First-principles data

We ran GGA-PBE on RePt3S6Se2 in P2/m, monoclinic (remark: doubtful: it includes the strain energy of another functional's geometry) and found that its formation energy is -0.24 eV/atom.